Simulation summary

Crystal & System & Theory & Remark & Result \\
\hline
near-interface H_i at the GaN(0001)/HfO$_{2}$ interface & 0.1 Å into GaN from interface 2, N face (000$\bar{1}$) of GaN against HfO$_{2}$, bonded to 1 N at charge +1 and to 2 Hf at charge -1 & hybrid DFT (HSE06) & one site in one model; one charge is only metastable; the H stays a proton, with its electrons on the stack's own atoms; this method missed its lab check & thermodynamic charge transition level ε(+1/0) referenced to the GaN valence band maximum 3.83 eV; (+1/0) charge transition level below the CBM of GaN -0.62 eV; +1/0 trap level above the valence band edge of amorphous HfO$_{2}$ 4.52 eV; thermodynamic transition level (+1/0), energy below the conduction band minimum of amorphous HfO$_{2}$ 1.04 eV \\
Ga dangling bond with N_3 back-bonding and an added S, near the SiO$_{2}$/GaN interface on the polar faces & interface 1 (SiO$_{2}$ on Ga-polar GaN(0001)), 0.7 Å into the GaN & DFT (r2SCAN) & one site in one model; one charge is only metastable; a lower structure may be missing; the passivant also bonds to other atoms; the same calculation in HSE06 missed its lab check & thermodynamic charge transition level ε(+2/+1) referenced to the GaN valence band maximum -0.70 eV \\